crystal; space group; case; functional; remark; result
glassy GeO2; -; reaction Ge-O + CH3OH → Ge-OCH3 + H-O of one molecule with one Ge-O bond, for one representative 1.76 Å Ge–O bond, attacked Ge coordinated by 4 O, leaving O by 2 Ge, Ge–O–Ge angle 126°; r2SCAN+rVV10; "a learned potential made the glass; the attacked bond doesn't fully break"; "zero-point vibrational energy (ZPVE) correction to the saddle-point energy relative to the free molecule and the gas-free glass -0.03 eV; ZPVE contribution to the reaction energy ΔEr (w.r.t. the gas-phase reactant and guest-free glass) 0.08 eV"
amorphous indium-zinc oxide (2:1 In:Zn); -; "O atom (neighbours In at 2.14 Å (which has 5 O), In at 2.19 Å (5 O), In at 2.31 Å (4 O), In at 2.54 Å (6 O); 2.1 Å from the defect) at an O vacancy (charge 0; the missing O was bonded to 3 In; nearest metals In at 1.9 Å, In at 2.0 Å, In at 2.5 Å, Zn at 3.0 Å and Zn at 3.1 Å), convolved with a 1 eV broadening function, energies calibrated on the observed peak of ZnO"; r2SCAN with half a core hole; "such values missed their lab check; a learned potential made the glass"; "leading-edge position of the O K-edge XAS at σ_abs = 0.25 Mb 530.59 eV; O K-edge XAS centroid (528–548 eV) 537.75 eV; X-ray absorption peak energy Ep (O K edge, 1st of 3 peaks) 533.4 eV; absorption peak position E_peak at the O K edge (peak 2 of 3) 537.3 eV; photon energy at the 3rd of 3 O K-edge absorption maxima 543.5 eV"
O atom taking the place of an N dangling-bond atom backed by two Ga and one Al, near the interface of Si3N4 deposited on polar-face Al0.25Ga0.75N; -; depth 1.0 Å in the Al0.25Ga0.75N, N-polar (000-1) face against Si3N4, interface 2; HISS; "one site in one model; shallow levels aren't counted"; stable charge state for EF from EV to EC in Al0.25Ga0.75N 0.00 e
3-atom Re cluster on the bare TiC(100) surface; -; no reaction with the surface; RPBE; the same calculation in r2SCAN+rVV10 missed its lab check; ΔE(upright or heaped − flat-lying) 1.97 eV
InAl3As4; P-43m; Ge_Al, atomically ordered alloy; DD-RSH-CAM; this method missed its lab check; "(+/0) defect level above the top of the valence band 1.78 eV; (+/0) defect level below the bottom of the conduction band 0.48 eV; (0/-) defect level above the top of the valence band 2.09 eV; (0/-) defect level below the bottom of the conduction band 0.16 eV"
aqueous cleavage of the Ge-Si bond of Ge(OH)-Si at a corner of a ten-atom cage cut from silicon and capped with H, as on a (111) face, with Si elsewhere (a cluster model of SiGe) by OH⁻; -; microsolvated by 3 extra waters, 1 mol/L etchant, associative route; LC-ωPBE-D3(BJ)/SMD//B3LYP-D4; "this method missed its lab check; the change with temperature is unreliable; ωB97M-V's barriers for Ge and SiGe are far above those from measured etch rates"; decadic logarithm of the Eyring–Polanyi rate per bond in s⁻¹ at 80 °C with etchant at 1 mol dm⁻³ -5.3
amorphous indium-zinc oxide (1:2 In:Zn); -; "O atom (bonded to 3 In and 1 Zn; 3.16 Å from the defect) at an O vacancy holding two H (charge 0; as two H on metals; the missing O was bonded to 2 In and 2 Zn; nearest metals In at 2.1 Å, Zn at 2.2 Å, Zn at 2.4 Å, In at 2.8 Å and Zn at 3.0 Å)"; DFT-r2SCAN; "not checked against measurements; a learned potential made the glass; includes a lasting rearrangement of the glass; with the core hole its sign may differ"; "initial-state ΔBE(O 1s) vs. the O mean in the defect-free film 0.55 eV; O 1s BE shift (initial state only, same atom, defective minus pristine) -0.11 eV"
Al on Si's site near the interface of nitrided SiO2 on the polar faces of 4H-SiC; -; 0.5 Å into 4H-SiC from interface 1, Si face (0001) of 4H-SiC against nitrided SiO2; DFT-r2SCAN; "one site in one model; shallow levels aren't counted"; energetically favoured defect charge q throughout the energy gap of 4H-SiC -1 e
ZnTe; F-43m; C on Zn's site, neutral, 1e20 defects/cm³; PBEsol (partly with r2SCAN force constants) + T-matrix and Boltzmann transport; "the same calculation in r2SCAN missed its lab check; from a small supercell, whose images affect the defect strongly"; "200 K lattice thermal conductivity 14.6 W/(m·K); 400 K lattice thermal conductivity 8.69 W/(m·K); 600 K lattice thermal conductivity 5.99 W/(m·K)"
wurtzite aluminium nitride; -; N_i–Zr_Al center, charge 0, atom: Zr with 6 N at 2.05 to 2.83 Å, part of the defect; HSE06 ΔSCF on r2SCAN geometries; such values missed their lab check, which had only other elements; ΔEB(Zr 3d) relative to Zr_Al (q = +1) -1.20 eV
zinc-blende ZnS; F-43m; Co on Zn's site, net spin 3 μB at charge 0 and 2 μB at charge -1; r2SCAN + one-dimensional multiphonon theory with HSE06 coupling; such values missed their lab check badly, and real capture can be far faster; σn (direct multiphonon, 300 K, q = 0) 1.8e-15 cm²
gaseous Ga(NEtMe)3; -; name: tris(ethylmethylamido)gallium; binary-encounter-Bethe (BEB) theory on G0W0 levels//ωB97X-D3(BJ); not checked against measurements; "ionization rate constant Kiz for Maxwellian electrons at Te = 2 eV 1.4e-15 m³/s; ionization rate constant Kiz for Maxwellian electrons at Te = 3 eV 9.1e-15 m³/s; ionization rate constant Kiz for Maxwellian electrons at Te = 5 eV 5.3e-14 m³/s; ionization rate constant Kiz for Maxwellian electrons at Te = 10 eV 2.7e-13 m³/s"